Simulation summary

Sc₄ZrNi₅ (P4/mmm), (101) slab, film thickness 6.1 Å by DFT (r2SCAN) → ⟨d_NN⟩ 2.554 Å, distance between the top and bottom atomic planes of the slab 5.257 Å, minimum interatomic distance 2.333 Å